Simulation summary

r2SCAN ΔSCF on r2SCAN+rVV10 geometries predicts that an Al atom (in C4H9AlO; bonded to O and C, and to 2 O of the surface) of the adsorbed product of the step O-AlMe(OiPr)* + H → O-AlMe(OCMe2)* + H2 (earlier: AlMe2(OiPr) monomer binds at O-H and loses Me as CH4) on α-cristobalite SiO2(101) slab with single (Q3) silanols at a coverage of 4.9 nm⁻² (adsorbed at a surface density of 0.61 × 10¹⁴ per cm²) (remark: not checked against measurements; the product may have lower forms) has an Al 2p3/2 binding energy shift vs. gaseous dimethylaluminum isopropoxide (reference Al bonded to O and 2 C) of 0.09 eV, an initial-state part of the Al 2p3/2 shift (relative to Al bonded to O and 2 C in gaseous AlMe2(OiPr)) of 0.68 eV and a final-state (screening) part of the Al 2p3/2 shift (relative to Al bonded to O and 2 C in gaseous AlMe2(OiPr)) of -0.59 eV.
ωB97M-V//ωB97X-D3(BJ) gives the gas-phase dissociative electron attachment e⁻ + SH(NEtMe) → SH + NEtMe⁻ (remark: not checked against measurements) a 0 K thermochemical threshold energy of 1.94 eV.
rev-vdW-DF2 predicts that SiClI* → SiCl* + I* on the Si-terminated NbSi2(10-12) surface (remark: not checked against measurements) has a ΔEr (each adsorbed species calculated separately) of -1.00 eV.
r²SCAN predicts that a free-standing 0.89 nm thick (110) film of Mo in Im-3m (4 atomic layers) (remark: not checked against measurements) has an excess energy with respect to bulk at 0 K of 0.671 eV atom⁻¹ and a (E − E_bulk)/A at 0 K (A the nominal surface area) of 3.05 J/m^2.